* AgCuLiTaTe4 (P222, no. 16): PBEsol density 6.062 g/cm³, mean distance to the nearest neighbour 2.617 Å, lattice constant a 5.893 Å, lattice constant b 6.185 Å, lattice constant c 6.536 Å, mean distance from Ag to its 4 nearest neighbours 2.739 Å
* Hf3RhPd2Al3 (P-62m), (10-10) surface, 18.6 Å film: HSEsol work function 4.01 eV
* Ni4UZn (F-43m, no. 216), hafnium replacing uranium, 1 in 4: PBEsol+SOC substitution energy -0.91 eV
* FeO6Sc2V (P21/c, no. 14): r2SCAN formation energy -2.95 eV/atom
* Pt2Au2Cu3 (P-1): LDA (remark: doubtful: it includes the strain energy of another functional's geometry) formation energy -0.03 eV/atom
* Pb6STe5 (P-3m1, no. 164): PBEsol (remark: doubtful) electron effective mass 0.12 m_e
* RuCu2Al3 (P4/mmm), (101) surface, 14.2 Å film: BEEF-vdW work function 4.64 eV
* Ti6PdSb (Pm-3): PBEsol bulk modulus 138 GPa
* N2SbU2 (P-3m1, no. 164), selenium replacing antimony, 1 in 6: PBEsol substitution energy -1.59 eV
* Ca3Pd (Pnma, no. 62): TM (remark: doubtful: it includes the strain energy of another functional's geometry) formation energy -0.31 eV/atom
* Ca2MnI6, Te substituting for I in a sheet, 1 in 24: HSEsol electron affinity 5.42 eV
* Ga2NTi6 (P4/mmm, no. 123), silicon replacing gallium, 1 in 8: r2SCAN lattice constant a 4.089 Å, lattice constant c 7.922 Å, mean distance from the doped site to its 12 nearest neighbours 2.787 Å, change in volume per atom -0.448 %